DFT results

With r2SCAN meta-GGA, we obtain for a Ga atom (bonded to 4 O; 3.24 Å from the defect) at interstitial H (charge +1; as a hydroxyl; nearest metals Ga at 2.4 Å, Zn at 2.5 Å, In at 2.9 Å, Zn at 2.9 Å and Zn at 3.0 Å) in low-density a-InGaZnO4 (ρ = 5.24 g/cm³) (remark: not checked against measurements; a learned potential made the glass; includes a lasting rearrangement of the glass; without the cell's charged background, about 0.2 eV higher per unit of positive charge; with the core hole its sign may differ) an initial-state Ga 1s core-level shift (CLS) from the mean Ga binding energy in the defect-free film of -0.23 eV and a ΔEB(Ga 1s, initial state) with respect to the same site in the defect-free cell of 0.02 eV.
Calculations on adsorbed CH3C(CH2)CH2 on Si-terminated tetragonal WSi2(112) with rev-vdW-DF2 yield a shortest C–Si bond length between adsorbate and surface of 1.95 Å and a largest C-C bond length inside the adsorbate of 1.55 Å.